According to r2SCAN+U, rhombohedral NpWO₆ (space group R3̄) has a lowest optical vibration of 110 cm⁻¹.
According to Boltzmann equation in r2SCAN+U, MoBO3 (space group Cmcm) (remark: without scattering by spins) has a ratio of the best direction's lattice thermal conductivity to the worst's at 300 K by the Boltzmann equation in r2SCAN+U of 1.16, a lattice thermal conductivity in its worst direction at 300 K by the Boltzmann equation in r2SCAN+U of 27.82 W/(m K) and a mean lattice thermal conductivity in r2SCAN+U at 300 K of 30.8 W/(m K).